Computed values

gaseous SiH(NMe2)3, name: tris(dimethylamino)silane (3DMAS) by ωB97M-V without VV10//ωB97X-D3(BJ) -> net dipole moment 0.69 D
gaseous Pt(CH3)4 by ωB97X-D3(BJ) -> net dipole moment 0.42 D
gaseous Hf(CH2SiMe3)Cl3, name: trichloro(trimethylsilylmethyl)hafnium by ωB97M-V without VV10//ωB97X-D3(BJ) -> net dipole moment 1.90 D
gaseous SiEt4, name: tetraethylsilane by ωB97M-V without VV10//ωB97X-D3(BJ) -> net dipole moment 0.00 D
gaseous SiCl2(CH2CH2CH3)(OSiH2OSiH2Cl) by ωB97X-D3(BJ) -> net dipole moment 0.80 D
gaseous CoCl(CO)3 by ωB97X-D3(BJ) -> net dipole moment 4.51 D
free pair of neutral hafnium and bismuth atoms, lowest electronic state found, positive when Bi carries the partial positive charge by scalar-relativistic r2SCAN -> electric dipole moment at an internuclear distance of 0.45 Å -2.77 D, electric dipole moment at an internuclear distance of 0.5 Å -2.39 D, electric dipole moment at an internuclear distance of 0.6 Å -5.77 D, electric dipole moment at an internuclear distance of 0.7 Å -5.50 D, electric dipole moment at an internuclear distance of 0.8 Å -4.87 D, electric dipole moment at an internuclear distance of 0.9 Å -4.74 D
gaseous S(O)H2, name: dihydridooxosulfur by ωB97M-V without VV10//ωB97X-D3(BJ) -> net dipole moment 3.34 D
gaseous [Mg(OtBu)2]2 by PBE0-D3(BJ) -> permanent electric dipole moment 0.04 D, highest occupied molecular orbital eigenvalue, ε_HOMO -6.69 eV, calculated frontier orbital energy gap 5.93 eV, zero-point energy (ZPE) 1321.3 kJ mol⁻¹, S⦵(298 K) 833 J/(mol K), harmonic wavenumber of the most intense infrared absorption 1280 1/cm
gaseous LaCl2(NHMe) by PBE0-D3(BJ) -> permanent electric dipole moment 3.60 D, highest occupied molecular orbital eigenvalue, ε_HOMO -7.10 eV, calculated frontier orbital energy gap 5.14 eV, zero-point energy (ZPE) 142.7 kJ mol⁻¹, S⦵(298 K) 406 J/(mol K), harmonic wavenumber of the most intense infrared absorption 311 1/cm
gaseous SbCl2I, name: dichloroiodoantimony by ωB97M-V without VV10//ωB97X-D3(BJ) -> net dipole moment 2.21 D
gaseous HfF4(CO) by PBE0-D3(BJ) -> permanent electric dipole moment 2.46 D, highest occupied molecular orbital eigenvalue, ε_HOMO -11.51 eV, calculated frontier orbital energy gap 9.43 eV, zero-point energy (ZPE) 39.1 kJ mol⁻¹, S⦵(298 K) 403 J/(mol K), harmonic wavenumber of the most intense infrared absorption 642 1/cm
gaseous Nb(CH3O)Br4 by ωB97X-D3(BJ) -> net dipole moment 4.20 D
gaseous Al(Me-amd)(C2H5)2, Me-amd: N,N'-dimethylacetamidinate by PBE0-D3(BJ) -> molecular dipole 3.61 D, orbital energy of the HOMO, ε_HOMO -6.23 eV, calculated HOMO-LUMO gap (E_LUMO − E_HOMO) 5.81 eV, zero-point energy (ZPE) 684.8 kJ mol⁻¹, standard absolute entropy, 298 K 538 J/(mol K)
free pair of neutral selenium and zirconium atoms, lowest electronic state found, positive when Zr carries the partial positive charge by scalar-relativistic r2SCAN -> electric dipole moment at an internuclear distance of 2.2 Å 4.90 D
gaseous SeH(hmds), hmds: bis(trimethylsilyl)amido by PBE0-D3(BJ) -> permanent electric dipole moment 0.70 D, highest occupied molecular orbital eigenvalue, ε_HOMO -6.62 eV, calculated frontier orbital energy gap 6.05 eV, zero-point energy (ZPE) 621.3 kJ mol⁻¹, S⦵(298 K) 562 J/(mol K), harmonic wavenumber of the most intense infrared absorption 992 1/cm
gaseous Sn(O)H, name: hydridooxotin by ωB97M-V without VV10//ωB97X-D3(BJ) -> net dipole moment 2.93 D
gaseous SnCl3(hfac), hfac: hexafluoroacetylacetonato by PBE0-D3(BJ) -> permanent electric dipole moment 2.98 D, highest occupied molecular orbital eigenvalue, ε_HOMO -8.91 eV, calculated frontier orbital energy gap 5.14 eV, zero-point energy (ZPE) 186.7 kJ mol⁻¹, S⦵(298 K) 598 J/(mol K), harmonic wavenumber of the most intense infrared absorption 1249 1/cm
gaseous Zn(dmamp)2, dmamp: 1-dimethylamino-2-methyl-2-propoxo by PBE0-D3(BJ) -> permanent electric dipole moment 3.30 D, highest occupied molecular orbital eigenvalue, ε_HOMO -6.11 eV, calculated frontier orbital energy gap 5.77 eV, zero-point energy (ZPE) 1050.3 kJ mol⁻¹, S⦵(298 K) 618 J/(mol K), harmonic wavenumber of the most intense infrared absorption 2999 1/cm
free pair of neutral helium and platinum atoms, lowest electronic state found, positive when Pt carries the partial positive charge by scalar-relativistic r2SCAN -> electric dipole moment at an internuclear distance of 0.1 Å 0.31 D, electric dipole moment at an internuclear distance of 0.125 Å 0.32 D, electric dipole moment at an internuclear distance of 0.15 Å 0.36 D, electric dipole moment at an internuclear distance of 0.2 Å 0.45 D, electric dipole moment at an internuclear distance of 0.25 Å 0.56 D, electric dipole moment at an internuclear distance of 0.3 Å 0.71 D
gaseous SiMe(NH2)2, name: diamido(methyl)silicon by ωB97M-V without VV10//ωB97X-D3(BJ) -> net dipole moment 0.90 D
gaseous AsO2, name: arsenic dioxide by ωB97M-V without VV10//ωB97X-D3(BJ) -> net dipole moment 2.26 D
gaseous InCpMe2 by PBE0-D3(BJ) -> permanent electric dipole moment 1.85 D, highest occupied molecular orbital eigenvalue, ε_HOMO -6.24 eV, calculated frontier orbital energy gap 5.49 eV, zero-point energy (ZPE) 403.9 kJ mol⁻¹, S⦵(298 K) 432 J/(mol K), harmonic wavenumber of the most intense infrared absorption 746 1/cm
gaseous YMe3 by PBE0-D3(BJ) -> permanent electric dipole moment 3.74 D, highest occupied molecular orbital eigenvalue, ε_HOMO -6.37 eV, calculated frontier orbital energy gap 4.61 eV, zero-point energy (ZPE) 259.4 kJ mol⁻¹, S⦵(298 K) 398 J/(mol K), harmonic wavenumber of the most intense infrared absorption 487 1/cm